Computed values

| compound | symmetry | system | theory | remark | result |
|---|---|---|---|---|---|
| plumbous oxide | P4/nmm | Ta on the Pb site, 5% Ta-doped | rVV10 | - | cell parameter a 4.093 angstrom; cell length c 4.870 angstrom; mean dopant-site bond length (CN = 4) 1.968 angstrom; volumetric strain based on volume per atom -1.825 % |
| MoW3ReS9Te | Cm | - | MACE-MPA-0 (machine-learned potential) | doubtful: it includes the strain energy of another functional's geometry | energy relative to the composition-weighted average of Mo4ReS9Te and W4ReS9Te in their Cm forms 5.218 meV atom⁻¹ |
| InAlCl6 | C2 | - | r2SCAN+D3(BJ) | - | formation energy from the elements -1.64 eV atom⁻¹ |
| KZnSb (11-20) | P-6m2 | slab thickness = 11.2 Å | optB86b-vdW | - | computed lowest direct band-gap energy E_dir 0.572 eV |
| Ba2NiO4 (001) | I4/mmm | slab thickness = 6.4 Å | r2SCAN+rVV10 | - | WF 3.14 eV |
| Cd5Zn3Se6Te2 | R3m | neutral Cd-on-Te antisite (next to 4 Cd), simulation box of 48 atoms | HSEsol | - | computed largest energy gap near the Fermi level 0.452 eV; computed energy gap between occupied and unoccupied states 0.452 eV |
| Cd3Zn2Te5 (010) | Cm | slab thickness = 6.7 Å | DFT-r2SCAN | - | EA 3.47 eV |
| Y4AuCu2Zn | R-3m | Li on the Au site, 1 of 4 replaced | DFT-HSE06 | doubtful: it includes the strain energy of another functional's geometry | substitution energy 1.99 eV |
| Pd2AsSe | P2_1/c | neutral As vacancy, simulation box of 32 atoms | DFT-r2SCAN | - | average outward relaxation of the first-neighbor shell around the defect 0.047 angstrom; maximum host-atom displacement 0.168 angstrom |
| Ag8Ga (110) | I4/mmm | slab thickness = 12.1 Å | DFT-HSE06 | - | WF 4.03 eV |
| Au4Ag3In2 | C2/m | - | DFT-r2SCAN | - | average DOS within approximately ±0.4 eV of the Fermi level 0.286 states/eV per atom; arithmetic mean of the Voigt and Reuss shear moduli 14.39 GPa; Young's modulus E in the Hill approximation 41.40 GPa; isotropic Poisson ratio (VRH) 0.438; polycrystalline P-wave velocity 3.110 km/s; aggregate shear-wave velocity V_S 1.031 km/s |
| Sc2HfZr2Co2 | P1 | - | r2SCAN+rVV10 | - | average DOS within approximately ±0.4 eV of the Fermi level 1.071 states/eV per atom |
| HoSF | P4/nmm | (100) surface, 5.6 Å film | DFT-PBEsol | - | maximum spin magnetic moment on a single atom 3.788 Bohr magnetons |
| TiCrAs | P-62m | neutral Cr-on-As antisite (next to 3 Cr and 6 Ti), simulation box of 27 atoms | DFT (LDA) | - | average DOS within approximately ±0.4 eV of the Fermi level 0.692 states/eV per atom |
| ScPt5Si | P4/mmm | neutral Pt vacancy (11-fold site), 28-atom host supercell, chemical potentials taken from the elemental phases | DFT-PBEsol | - | energy of formation 2.14 eV |
| La9ScSn2 | P4/mmm | Al on the Sn site, 1 of 4 replaced | DFT-r2SCAN | - | substitution energy 1.25 eV |
| Hf2SnGeO8 | Cmm2 | neutral Ge-on-Sn antisite, simulation box of 48 atoms | DFT-HSE06 | - | computed largest energy gap near the Fermi level 4.208 eV; computed energy gap between occupied and unoccupied states 4.208 eV |
| MoRuRhCo | Pmm2 | - | DFT-r2SCAN | - | average DOS within approximately ±0.4 eV of the Fermi level 0.801 states/eV per atom |
| Nb4Pd8TlInGa2 | Fmmm | - | DFT-r2SCAN | - | average DOS within approximately ±0.4 eV of the Fermi level 0.630 states/eV per atom; energy relative to the composition-weighted average of Nb2Pd4InGa and Nb2Pd4TlGa in their Pmmm forms 1.657 meV atom⁻¹ |
| Cs2Li3I5 | C2/m | Te on the I site (3-fold site), 20% Te-doped | r2SCAN+D4 | - | computed largest energy gap near the Fermi level 2.924 eV; computed energy gap between occupied and unoccupied states 0.835 eV |
| Hf2ZnC | R-3m | - | r2SCAN+D3(BJ) | - | atomic volume 15.8 Å^3/atom |
| Hf2CN4 (10-11) | P-3m1 | slab thickness = 8.5 Å | DFT-HSE06 | - | computed lowest direct band-gap energy E_dir 4.069 eV |
| SnSTe | R3m | Ga on the Sn site (3-fold site), 1 of 8 replaced | DFT-r2SCAN | - | cell parameter a 7.794 angstrom; cell length c 19.17 angstrom; mean dopant-site bond length (CN = 3) 2.440 angstrom; volumetric strain based on volume per atom -2.639 % |
| HfRhNiSn | F-43m | neutral Rh-on-Hf antisite, 32-atom cell, from the pure elements | rMS-RPBEl | doubtful: it includes the strain energy of another functional's geometry | energy of formation 2.11 eV |
| barium tungsten oxide | C2/c | Zn on the W site, 1 of 4 replaced | mBEEF | doubtful: it includes the strain energy of another functional's geometry | substitution energy 11.12 eV |
| calcium zirconium hexafluoride | Cmme | neutral Ca-on-Zr antisite, 32-atom host supercell, chemical potentials taken from the elemental phases | PET-OMat-S (machine-learned potential) | doubtful: the cell's symmetry or starting geometry may have kept it from a lower structure | energy of formation 8.58 eV |
| Ga2AlN2P (100) | Imm2 | slab thickness = 6.8 Å | DFT-HSE06 | - | IP 6.10 eV |
| Hf2ZrTiN4 (11-20) | P3m1 | slab thickness = 7.7 Å | DFT-HSE06 | - | WF 3.91 eV |
| VSnPt2Se8 | C2/m | ultrathin sheet, 1 ML | rVV10 | - | WF 5.60 eV |
| Pb2SeTe | Pmmn | neutral Te vacancy, 32-atom host supercell, chemical potentials taken from the elemental phases | MACE-MPA-0 (machine-learned potential) | - | energy of formation 1.68 eV |
| La8Bi3Te4Se | R-3m | Sb on the Bi site, 1 of 6 replaced | DFT-PBEsol | - | substitution energy -0.50 eV |
| Mg4Ag3 | R-3 | neutral Mg vacancy (next to 6 Ag and 8 Mg), simulation box of 28 atoms | DFT-r2SCAN | - | average DOS within approximately ±0.4 eV of the Fermi level 0.305 states/eV per atom |